crystal & space group & case & theory & remark & result \\
\hline
BaSrIn4O8 & P-31m & - & DFT-PBEsol & - & formation energy from the elements -1.86 eV per atom \\
monoclinic Ag$_{4}$Ge$_{2}$S$_{4}$TeSe & Cm, monoclinic & +2% biaxial strain in the (001) plane, other dimensions held & PET-MAD-S 1.6 (machine-learned potential) & - & strain energy E$_{s}$ 6.403 meV per atom; average in-plane stress (σ$_{xx}$ + σ$_{yy}$)/2 (tensile > 0) 2.044 GPa \\
PbH3BrClF & Pnma & - & HSE06+D3(BJ) & doubtful: it includes the strain energy of another functional's geometry & formation energy from the elements -0.18 eV per atom \\
orthorhombic CuOF & Pna2$_{1}$, orthorhombic & - & DFT (LDA) & doubtful & volume 10.0 Å³/atom \\
triclinic C$_{20}$H$_{20}$F$_{6}$O$_{4}$PS$_{12}$ & P$\bar{1}$, triclinic & - & r²SCAN+D3(BJ) & - & calculated energy gap 0.00 eV \\
monoclinic Hf$_{3}$ZrS$_{3}$Se$_{5}$ & Cm, monoclinic & - & HSE06+D3(BJ) & - & calculated energy gap 1.23 eV \\
monoclinic C$_{4}$H$_{3}$N$_{3}$ & Pc, monoclinic & +3% uniaxial strain along [001] & r²SCAN+D3(BJ) & - & strain energy E$_{s}$ 1.374 meV per atom; stress along the uniaxial loading direction (positive for tension) 1.338 GPa \\
Zr4Si2CN & P-3m1 & - & DFT-HSE06 & - & formation energy from the elements -1.05 eV per atom \\
Ba4Hg2AsP3 & P1 & Cm order with 31% unlike pairs & DFT-HSE06 & - & calculated energy gap 0.94 eV \\
Li2MnSnSe4 & I-4 & -1.5% biaxial strain in the (110) plane & DFT-PBEsol & doubtful & directionally averaged hole effective mass (harmonic mean) 1.145 mₑ \\
trigonal Mn$_{3}$Co$_{5}$Pt$_{2}$ & P3m1, trigonal & - & MS-B86bl & - & spin polarization near E$_{F}$ 3.30 % \\
tetragonal K$_{2}$TeAt$_{6}$ & I4/m, tetragonal & - & DFT-r2SCAN & doubtful & directionally averaged hole effective mass (harmonic mean) 0.555 mₑ \\
Ga4NP3 & P3m1 & at 12 GPa & DFT-r2SCAN & - & lattice parameter along the a axis 3.567 Å; c 11.82 Å; density ρ 4.921 g/cm³; average nearest-neighbor distance 2.140 Å; min. Ga–1NN distance 1.923 Å; distance from Ga to its farthest first-shell neighbor 2.284 Å \\
orthorhombic VPSe & Immm, orthorhombic & +1.5% biaxial strain in the (001) plane & DFT-r2SCAN & - & N(E) within ~0.2 eV of E$_{F}$ 0.342 states/eV per atom; spin polarization near E$_{F}$ 59.72 %; maximum atom-resolved spin moment 0.969 Bohr magnetons; strain energy E$_{s}$ 4.511 meV per atom; average in-plane stress (σ$_{xx}$ + σ$_{yy}$)/2 (tensile > 0) 3.291 GPa \\
CuSnSb & F-43m & - & PET-OMAD-S (machine-learned potential) & - & arithmetic mean of the Voigt and Reuss shear moduli 8.09 GPa; Young's modulus (Voigt–Reuss–Hill average) 23.39 GPa; elastic stiffness coefficient c$_{11}$ 112.0 GPa; elastic stiffness coefficient c$_{12}$ 52.44 GPa; elastic stiffness coefficient c$_{44}$ 1.94 GPa; Poisson's ratio (Voigt–Reuss–Hill average) 0.446 \\
Pt2NiCu9 & Cmmm & +4.5% biaxial strain in the (001) plane & DFT-r2SCAN & - & volume 12.2 Å³/atom \\
tetragonal GaScAl$_{2}$N$_{4}$ & I$\bar{4}$m2, tetragonal & - & DFT-r2SCAN & - & directionally averaged hole effective mass (harmonic mean) 0.447 mₑ \\
tetragonal Ca$_{2}$SnO$_{4}$ (dicalcium stannate) & I4/mmm, tetragonal & - & DFT-HSE06 & - & density ρ 4.540 g/cm³; average nearest-neighbor distance 2.064 Å; lattice parameter along the a axis 4.009 Å; c 11.97 Å; mean Ca-site bond distance (CN = 9) 2.695 Å \\
monoclinic SiO$_{2}$ (silicon dioxide) & P2$_{1}$/c, monoclinic & -0.75% biaxial strain in the (100) plane & TASK & - & directionally averaged hole effective mass (harmonic mean) 2.882 mₑ \\
rhombohedral SrBi$_{2}$S$_{4}$ & R$\bar{3}$m, rhombohedral & - & r²SCAN+D3(BJ) & - & calculated energy gap 1.42 eV \\
monoclinic Ga$_{2}$Al$_{8}$P$_{4}$Sb$_{5}$As & C2, monoclinic & +2% biaxial strain in the (001) plane & DFT-HSE06 & - & lattice parameter along the a axis 5.942 Å; cell length b 29.82 Å; c 5.715 Å; density ρ 3.814 g/cm³; average nearest-neighbor distance 2.497 Å; min. Ga–1NN distance 2.454 Å \\
laitakarite (Bi$_{4}$Se$_{3}$) & R$\bar{3}$m, rhombohedral & +1.2% uniaxial strain along [0001] & PET-OMat-S+D3(BJ) (machine-learned potential) & - & strain energy E$_{s}$ 0.355 meV per atom; stress along the uniaxial loading direction (positive for tension) 0.319 GPa \\
CBrN & Imm2 & - & HSE03 & - & calculated energy gap 5.95 eV \\
trigonal BiSF & P3m1, trigonal & - & rev-vdW-DF2 & - & volume 20.6 Å³/atom \\
monoclinic SnHfSSe$_{3}$ & Pm, monoclinic & - & DFT-HSE06 & - & calculated lowest direct band-gap energy E$_{dir}$ 1.343 eV \\
trigonal NaAcFeH$_{6}$ & P3m1, trigonal & - & DD-r²SCANH & - & calculated lowest direct band-gap energy E$_{dir}$ 2.816 eV \\
orthorhombic VNO$_{2}$F$_{6}$ & Cmmm, orthorhombic & - & r²SCAN+D3(BJ) & - & formation energy from the elements -1.99 eV per atom \\
tetragonal Ca$_{4}$Au$_{3}$Sb & I4/mmm, tetragonal & - & DFT (LDA) & - & formation energy from the elements -0.87 eV per atom \\
rhombohedral CsPtF$_{6}$ & R$\bar{3}$m, rhombohedral & -3% uniaxial strain along [1-100] & DFT-r2SCAN & doubtful: the cells may differ in a second way, such as a distortion that only some of them made, so their differences needn't come from the stated change & min. Cs–1NN distance 2.972 Å; distance from Cs to its farthest first-shell neighbor 3.247 Å \\
tetragonal Mg$_{2}$Pt$_{9}$Ru & P4/mmm, tetragonal & - & DFT-PBEsol & - & formation energy from the elements -0.37 eV per atom \\
rhombohedral RbZnSeH & R$\bar{3}$m, rhombohedral & - & M06 & - & calculated lowest direct band-gap energy E$_{dir}$ 3.513 eV \\
monoclinic Sr$_{2}$CaBr$_{6}$ & C2/m, monoclinic & - & PET-OMat-S+D3(BJ) (machine-learned potential) & - & lowest Γ-point phonon frequency excluding acoustic modes (imaginary reported as negative) 32.35 cm^-1 \\